hexagonal Y$_4$SnC$_2$Bi in P-6m2, neutral C monovacancy, vs. pure elements, 32 atoms/cell by GGA-PBEsol → defect formation energy 1.2 eV
Ca2Pt4CuGe3 in P-4m2, neutral Pt vacancy (site 3 of 3), 30-atom cell, from the pure elements by r²SCAN → defect formation energy 1.6 eV
tetragonal NiPt$_{14}$V in P4/mmm, neutral Pt monovacancy (site 2 of 5), vs. pure elements, 32 atoms/cell by r²SCAN → defect formation energy 0.8 eV
tetragonal NiRh in I4$_1$/amd, neutral Rh monovacancy, Rh-rich limit, 36-atom supercell by HSE (remark: doubtful: it includes the strain energy of another functional's geometry) → defect formation energy 2.0 eV